amorphous SiO2 with 4.1 OH/nm², band of the Hf-N stretch of N bonded to two C and Hf (mixed with the rock of CH3 bonded to C; skeletal bend at N bonded to two C and Hf; the higher in wavenumber of 2 such; one mode per cell) at the reacting site before the step O-H* + O-Hf(NEtMe)3* → (O)2Hf(NEtMe)2* + HNEtMe (earlier: Hf(NEtMe)4 binds at O-H and loses NEtMe as HNEtMe), 1.5 nm² cell / rev-vdW-DF2 (remark: not checked against measurements; one small patch, and a learned potential made the glass) / infrared intensity (per cell, field normal to the surface): 13 km/mol
Si(001)-(2×1) slab with the remaining surface sites passivated by hydrogen, band of the antisymmetric C-H stretch of CH3 bonded to Ge (2 modes per cell) at the reacting site after the step SiH3CH3(g) → SiH3* + CH3* (at the two atoms of one dimer (bare Ge and bare Ge)), 2.4 nm² cell / DFT-PBEsol (remark: not checked against measurements; the product may have lower forms) / infrared intensity (per cell, field normal to the surface): 0.0 km/mol